* clean α-Al2O3(0001) surface, reaction CCTBA → CO* + C11H10Co2O5* (dissociative adsorption), surface supercell of 1.37 nm²: RPBE//r2SCAN+rVV10 (remark: r2SCAN+rVV10 missed its lab check on barriers; a lower path may exist) TS energy vs. separated reactants 2.26 eV, energy barrier of the reverse step -0.27 eV
* InGaZnO4 (amorphous, low density, 5.53 g/cm³), In atom (bonded to 5 O at 2.06 to 2.22 Å), non-defective cell, melt-quench realization 4: LAK on r2SCAN geometries (remark: such values missed their lab check, which had only other elements; a learned potential made the glass) C_Q(¹¹⁵In) -239 MHz
* gas-phase dissociative electron attachment e⁻ + SiF3(OMe) → SiF3 + OCH3⁻: PBE0-D3(BJ)//ωB97X-D3(BJ) (remark: not checked against measurements) Eth (thermochemical, 0 K) 3.71 eV
* a free-standing (100) film of 8 cation layers cut from tetragonal (P42/nmc) Hf0.5Zr0.5O2, indexed on a 3.6 × 3.6 × 5.2 Å cell, Hf and Zr in alternate planes, at +3% biaxial strain, bare: r2SCAN+rVV10 (remark: not checked against measurements) tension-positive in-plane stress of the strain-matched bulk in the direction of the 5.34 Å cell edge 5.04 GPa, transverse in-plane stress in an equally strained bulk crystal (⊥ to the cell's 5.34 Å side, tension taken as positive) 4.50 GPa, magnitude of the in-plane shear stress along the 5.34 Å cell edge in the bulk crystal at the same strain 0.03 GPa